Computed values

r2SCAN+rVV10 gives Li2ReBr6 (P-31m) (remark: not the ground state; doubtful) a hole effective mass (harmonic mean over directions) of 1.442 m0. HISS gives a (010)-oriented ordered Cd₀.₇₅Hg₀.₂₅Se surface (Pmn2₁) (14.9 Å film) an EA of 4.57 eV. r2SCAN+D3(BJ) gives Hf1 S1 Te1 (P2/m) a mean atomic volume of 26.6 Å^3/atom. DFT (PBEsol) gives Ca4 La1 (R3̄m) a minimum optical phonon frequency ω_min at the Γ point (imaginary modes negative) of 36.41 cm⁻¹. DFT (PBEsol) gives Fe2 Mn1 Ni3 (C2/m) (remark: doubtful; without LO-TO splitting) a maximum zone-center phonon frequency (no LO-TO splitting) of 297 cm⁻¹. hybrid DFT (HSE06) predicts that the neutral Cr vacancy in Cr2 Pd1 Te4 (I4₁/amd) (28-atom cell, from the pure elements) (remark: doubtful: it includes the strain energy of another functional's geometry) has a formation energy E_f of 2.67 eV. hybrid DFT (HSE06) gives a (100)-oriented Fe4 Ge2 Lu1 surface (P4₂/mnm) (3.5 Å film) a computed electronic band gap of 0.00 eV. DFT (r2SCAN) gives a neutral Zn-on-Bi antisite in Bi1 Cu1 Zn1 (F4̄3m) (24-atom cell, from the pure elements) a formation energy E_f of 0.12 eV. hybrid DFT (HSE06) gives the neutral Mo vacancy (site 3 of 3) in Mo3 S3 Te5 W1 (Pm) (24-atom cell) a computed widest band gap in the vicinity of the Fermi level of 0.539 eV and a computed gap between the highest occupied and lowest unoccupied levels of 0.539 eV. DFT (r2SCAN) gives a (001)-oriented In2 O1 Sc4 surface (I4/mmm) (15.1 Å film) a surface energy of 0.78 J/m2. r2SCAN+rVV10 gives a S atom occupying an O lattice site (site 3 of 4) in O4 Ti1 V1 (P1̄) (1 in 24) a total magnetic moment per cell of 6 μ_B and a highest spin moment of any atom of 0.783 μ_B. hybrid DFT (HSE06) predicts that a (101̄1)-oriented Ba1 Mg2 O8 P2 surface (P3̄) (8.0 Å film) has a surface energy of 0.42 J/m2. DFT (r2SCAN) gives Au1 Ca5 Pd4 (P4/mmm) a length of lattice vector a of 3.540 Å, a lattice parameter c of 17.49 Å, a crystal density of 6.238 g/cm³, a mean nearest-neighbour (NN) spacing of 3.045 Å and a separation of the closest pair of atoms of 3.036 Å. r2SCAN+rVV10 predicts that SrPb2SnO (P4/mmm) has a DOS near E_F (about ±0.4 eV) of 0.236 states/eV per atom. r2SCAN+SOC predicts that a neutral H interstitial in Mg5AgSn4 (P4/mmm) (40-atom cell, from the pure elements) (remark: doubtful: it includes the strain energy of another functional's geometry) has a formation energy E_f of 0.62 eV. N12 predicts that a (010)-oriented Ga1 S2 Sb1 Te1 surface (Cc) (13.9 Å film) (remark: doubtful: it includes the strain energy of another functional's geometry) has a surface energy of 0.01 J/m2. DFT (PBEsol) predicts that a neutral Sb vacancy in BaPd2SnSb (P4/nmm) (30-atom cell) has a DOS near E_F (about ±0.4 eV) of 0.481 states/eV per atom. r2SCAN+rVV10 predicts that MoI3 (Pmmn) has a highest spin moment of any atom of 2.192 μ_B. optB88-vdW predicts that C4 N1 Na4 P3 (Fmm2) has an electron band mass of 1.08 m0. Experiment gives undoped Sb2S3 (Pnma) a band gap of 1.7 eV (0 K). DFT (LDA) gives a Ta atom occupying a Sb lattice site (5-fold site) in stibnite (antimony sulfide) (1 in 16) (remark: doubtful: the moment doesn't fit the electron count, so bands are partly filled on this k-mesh) a computed widest band gap in the vicinity of the Fermi level of 0.834 eV and a computed gap between the highest occupied and lowest unoccupied levels of 0.000 eV. OFR2 predicts that a Ga atom occupying a Sn lattice site (site 2 of 2) in Ca1 La1 Ru2 Sn2 (P4mm) (1 in 8) (remark: doubtful: it includes the strain energy of another functional's geometry) has an energy of substitution of 0.10 eV. DFT (r2SCAN) gives Ag1 Au1 In2 Te8 (P1̄) a θ_D from elastic constants of 150.1 K. DFT (r2SCAN) predicts that a (010)-oriented Ca3 Fe1 N3 surface (Cmcm) (9.9 Å film) has a surface energy of 0.77 J/m2. DFT (r2SCAN) gives a Ge atom occupying an In lattice site (next to 4 Sb) in As1 In5 P2 Sb2 (F222) (1 in 15) an energy of substitution of 1.20 eV. PET-OMat-S (machine-learned potential) predicts that a Mn atom occupying a Mo lattice site in Chevrel-phase Mo₃Te₄ (1 in 12) has an energy of substitution of -0.09 eV. HSE03 predicts that a (112̄0)-oriented Ag1 Au1 Co1 Sn2 surface (P3m1) (8.7 Å film) has a magnetic moment per atom of 0.36 μB/atom. PBEsol+DMFT gives a (112̄0)-oriented Ba1 Ga2 Ni1 surface (R3̄m) (4.1 Å film) a computed electronic band gap of 0.00 eV. vdW-DF gives a neutral Mg-on-Cl antisite (next to 2 Mg and 1 Mn) in a sheet of Cl6 Mg2 Mn1 (27-atom cell) (remark: doubtful) an EA of 4.26 eV. SevenNet-0 (machine-learned potential) predicts that Co5 Ru1 Ta1 Ti1 (Pmm2) (remark: doubtful: the cell and its end members may not have kept one structure) has an energy relative to the composition-weighted average of TaTiCo₆ and TaTiRu₆ in their Pmm2 forms of 1.548 meV per atom. DFT (r2SCAN) gives a H atom occupying an O lattice site (site 1 of 3) in moganite (silica) (1 in 24) a total magnetic moment per cell of 1 μ_B and a highest spin moment of any atom of 0.140 μ_B. HSEsol gives a (112̄0)-oriented Pb2 S2 Sn1 Te1 surface (P3̄m1) (4.3 Å film) a computed min. direct gap of 2.142 eV. vdW-DF3-opt1 gives a (100)-oriented H1 Na2 P1 Zn1 surface (P2₁/m) (12.0 Å film) (remark: doubtful: it includes the strain energy of another functional's geometry) a surface energy of 0.36 J/m2.